First-principles data

With ωB97M-V/SMD//B3LYP-D4, we obtain for the transformation of SiF(CH₃)₂(OSiH₃) + H₃PO₄ into SiF(CH₃)₂(OP(O)(OH)₂) + SiH₃(OH) with H2O as the solvent (undissociated molecules at 1 mol/L in pure water, no explicit solvent) (remark: checked against only a few measurements) a free energy of reaction ΔG_r (T = 25 °C) of 7.4 kJ mol⁻¹ and a ΔE_elec of reaction of 3.2 kJ mol⁻¹.

Calculations on the aqueous reaction with reactants H₂O and Ga(OH)₂(AsH₂)(H₂O) and products AsH₃ and Ga(OH)₃(H₂O) (undissociated molecules at 1 mol/L in pure water, no explicit solvent) with ωB97M-V/SMD//B3LYP-D4 (remark: checked against only a few measurements) yield a free energy of reaction ΔG_r (T = 25 °C) of -3.9 kJ mol⁻¹ and a ΔE_elec of reaction of 14.1 kJ mol⁻¹.

With ωB97M-V/C-PCM//B3LYP-D4, we obtain for the aqueous reaction HOOCCOOH + Sn(OH)3(OIn(OH)2(H2O)) → In(OH)2(OC(O)(C(O)(OH)))(H2O) + Sn(OH)4 (undissociated molecules at 1 mol/L in pure water, no explicit solvent) (remark: checked against only a few measurements) a free energy of reaction ΔG_r (T = 25 °C) of -36.1 kJ mol⁻¹.

With ωB97M-V/C-PCM//B3LYP-D4, we obtain for the aqueous reaction HF + H10OSi5 (SMILES O[SiH]1[SiH2][SiH2][SiH2][SiH2]1) → SiHF(OH)(SiH2SiH2SiH2SiH3) (undissociated molecules at 1 mol/L in pure water, no explicit solvent) (remark: checked against only a few measurements) a free energy of reaction ΔG_r (T = 25 °C) of -122.7 kJ mol⁻¹.

Calculations on the aqueous reaction H2O2 + H16GeSi9 (SMILES [SiH2]1[SiH]2[SiH2][SiH]3[SiH2][SiH]1[SiH2][GeH]([SiH2]2)[SiH2]3) → H2O + H16GeOSi9 (SMILES [O]1[SiH2][SiH]2[SiH2][SiH]3[SiH2][SiH]([SiH2]2)[SiH2][GeH]1[SiH2]3) (undissociated molecules at 1 mol/L in pure water, no explicit solvent) with PBE0-D3(BJ)/SMD//B3LYP-D4 (remark: checked against only a few measurements) yield a free energy of reaction ΔG_r (T = 25 °C) of -373.7 kJ mol⁻¹.

With r2SCAN-D4/SMD//B3LYP-D4, we obtain for the aqueous reaction CH3C(O)OOH + H16OSi10 (SMILES O[SiH]1[SiH]2[SiH2][SiH]3[SiH2][SiH]([SiH2]2)[SiH2][SiH]1[SiH2]3) → CH3COOH + H16O2Si10 (SMILES O[SiH]1O[SiH]2[SiH2][SiH]3[SiH2][SiH]([SiH2]2)[SiH2][SiH]1[SiH2]3) (undissociated molecules at 1 mol/L in pure water, no explicit solvent) (remark: checked against only a few measurements) a free energy of reaction ΔG_r (T = 25 °C) of -481.6 kJ mol⁻¹.

With ωB97M-V/C-PCM//B3LYP-D4, we obtain for the transformation of Si(OH)(NH₂)₂(OSiH₃) + H₃PO₄ into Si(OH)(NH₂)₂(OP(O)(OH)₂) + SiH₃(OH) with H2O as the solvent (undissociated molecules at 1 mol/L in pure water, no explicit solvent) (remark: checked against only a few measurements) a free energy of reaction ΔG_r (T = 25 °C) of -6.4 kJ mol⁻¹.

Calculations on the aqueous reaction NH2OH + SiH(SiH3)3 → SiH(ONH2)(SiH3)2 + SiH4 (undissociated molecules at 1 mol/L in pure water, no explicit solvent) with DLPNO-CCSD(T)/CBS//B3LYP-D4 plus ωB97M-V/SMD solvation (remark: checked against only a few measurements) yield a free energy of reaction ΔG_r (T = 25 °C) of -47.8 kJ mol⁻¹.

With ωB97M-V/C-PCM//B3LYP-D4, we obtain for the aqueous reaction with reactants H₂O₂ and Si(SiH₃)₃(OSiH₃) and products H₂O and Si(SiH₃)₂(OSiH₃)₂ (undissociated molecules at 1 mol/L in pure water, no explicit solvent) (remark: checked against only a few measurements) a free energy of reaction ΔG_r (T = 25 °C) of -519.4 kJ mol⁻¹.

With r2SCAN-D4/SMD//B3LYP-D4, we obtain for the aqueous reaction CH3C(O)OOH + H14F2Si10 (SMILES F[Si]1(F)[SiH]2[SiH2][SiH]3[SiH2][SiH]([SiH2]2)[SiH2][SiH]1[SiH2]3) → CH3COOH + H14F2OSi10 (SMILES F[Si]1(F)O[SiH]2[SiH2][SiH]3[SiH2][SiH]([SiH2]2)[SiH2][SiH]1[SiH2]3) (undissociated molecules at 1 mol/L in pure water, no explicit solvent) (remark: checked against only a few measurements) a free energy of reaction ΔG_r (T = 25 °C) of -503.0 kJ mol⁻¹.

Calculations on the aqueous reaction with reactants HF and Si(OH)(OSiH₃)(NHSiH₃)₂ and products SiH₃(OH) and SiF(OH)(NHSiH₃)₂ (undissociated molecules at 1 mol/L in pure water, no explicit solvent) with r2SCAN-D4/SMD//B3LYP-D4 (remark: checked against only a few measurements; the continuum hydrates HF too weakly) yield a free energy of reaction ΔG_r (T = 25 °C) of -33.0 kJ mol⁻¹.

Calculations on the aqueous reaction H2SO4 + Ga(OH)2(NHGa(OH)2(H2O))(H2O) → S(O)2(OH)(OGa(OH)2(H2O)) + Ga(OH)2(NH2)(H2O) (undissociated molecules at 1 mol/L in pure water, no explicit solvent) with ωB97M-V/C-PCM//B3LYP-D4 (remark: checked against only a few measurements) yield a free energy of reaction ΔG_r (T = 25 °C) of -44.1 kJ mol⁻¹.

With ωB97M-V/SMD//B3LYP-D4, we obtain for the conversion of [Ga(OH)₃(NH₂)]⁻ and HF to [GaF(OH)₃]⁻ and NH₃ in water (undissociated molecules at 1 mol/L in pure water, no explicit solvent) (remark: checked against only a few measurements; the continuum hydrates HF too weakly; continuum solvation is poor at so high a charge) a free energy of reaction ΔG_r (T = 25 °C) of -102.2 kJ mol⁻¹ and a ΔE_elec of reaction of -101.3 kJ mol⁻¹.

With ωB97M-V/C-PCM//B3LYP-D4, we obtain for the aqueous reaction with reactants HF and GeH₂(OH)(SiH₃) and products H₂ and GeHF(OH)(SiH₃) (undissociated molecules at 1 mol/L in pure water, no explicit solvent) (remark: checked against only a few measurements) a free energy of reaction ΔG_r (T = 25 °C) of -53.5 kJ mol⁻¹.

Calculations on the aqueous reaction with reactants CH₃C(O)OOH and GeH₂(OH)(SnH₃) and products CH₃COOH and GeH₂(OH)(OSnH₃) (undissociated molecules at 1 mol/L in pure water, no explicit solvent) with PBE0-D3(BJ)/SMD//B3LYP-D4 (remark: checked against only a few measurements) yield a free energy of reaction ΔG_r (T = 25 °C) of -342.7 kJ mol⁻¹.

Calculations on the reaction H₃PO₄ + Si(OH)₃(OB(OH)₂) → P(O)(OH)₂(OB(OH)₂) + Si(OH)₄ in water (undissociated molecules at 1 mol/L in pure water, no explicit solvent) with PBE0-D3(BJ)/SMD//B3LYP-D4 (remark: checked against only a few measurements) yield a free energy of reaction ΔG_r (T = 25 °C) of 7.2 kJ mol⁻¹.

Calculations on the aqueous reaction with reactants HCl and SiF(OSiH₃)₃ and products SiFCl(OSiH₃)₂ and SiH₃(OH) (undissociated molecules at 1 mol/L in pure water, no explicit solvent) with ωB97M-V/C-PCM//B3LYP-D4 (remark: checked against only a few measurements) yield a free energy of reaction ΔG_r (T = 25 °C) of 28.6 kJ mol⁻¹.

With DLPNO-CCSD(T)/CBS//B3LYP-D4 plus ωB97M-V/SMD solvation, we obtain for the transformation of CH₃COOH + SiF₃(NHSiH₃) into SiF₃(OC(O)(CH₃)) + SiH₃(NH₂) with H2O as the solvent (undissociated molecules at 1 mol/L in pure water, no explicit solvent) (remark: checked against only a few measurements) a free energy of reaction ΔG_r (T = 25 °C) of 7.6 kJ mol⁻¹.

Calculations on the aqueous reaction with reactants H₂O₂ and GeHF(SiH₃)₂ and products H₂O and GeHF(SiH₃)(OSiH₃) (undissociated molecules at 1 mol/L in pure water, no explicit solvent) with ωB97M-V/SMD//B3LYP-D4 (remark: checked against only a few measurements) yield a free energy of reaction ΔG_r (T = 25 °C) of -444.0 kJ mol⁻¹ and a ΔE_elec of reaction of -460.0 kJ mol⁻¹.

Calculations on the aqueous reaction H3PO4 + [Al(OH)3(NH2)]⁻ → NH3 + [P(O)(OH)2(OAl(OH)3)]⁻ (undissociated molecules at 1 mol/L in pure water, no explicit solvent) with ωB97M-V/SMD//B3LYP-D4 (remark: checked against only a few measurements) yield a free energy of reaction ΔG_r (T = 25 °C) of -130.3 kJ mol⁻¹ and a ΔE_elec of reaction of -144.8 kJ mol⁻¹.

Calculations on HBr + In(OH)₂(OIn(OH)₂(H₂O))(H₂O) = InBr(OH)₂(H₂O) + In(OH)₃(H₂O) (aqueous, left to right) (undissociated molecules at 1 mol/L in pure water, no explicit solvent) with ωB97M-V/SMD//B3LYP-D4 (remark: checked against only a few measurements) yield a free energy of reaction ΔG_r (T = 25 °C) of -72.5 kJ mol⁻¹ and a ΔE_elec of reaction of -52.2 kJ mol⁻¹.

With ωB97M-V/C-PCM//B3LYP-D4, we obtain for the aqueous-phase reaction between H₂SO₄ and Si(OH)₄ giving Si(OH)₃(OS(O)₂(OH)) and H₂O (undissociated molecules at 1 mol/L in pure water, no explicit solvent) (remark: checked against only a few measurements) a free energy of reaction ΔG_r (T = 25 °C) of 14.3 kJ mol⁻¹.

With ωB97M-V/C-PCM//B3LYP-D4, we obtain for the aqueous reaction H2O2 + GeF3(OSiH3) → GeF3(OOH) + SiH3(OH) (undissociated molecules at 1 mol/L in pure water, no explicit solvent) (remark: checked against only a few measurements) a free energy of reaction ΔG_r (T = 25 °C) of 29.9 kJ mol⁻¹.

With r2SCAN-D4/SMD//B3LYP-D4, we obtain for the aqueous reaction with reactants HF and Ge(OH)₂(GeH₃)₂ and products GeH₄ and GeF(OH)₂(GeH₃) (undissociated molecules at 1 mol/L in pure water, no explicit solvent) (remark: checked against only a few measurements; the continuum hydrates HF too weakly) a free energy of reaction ΔG_r (T = 25 °C) of -58.6 kJ mol⁻¹.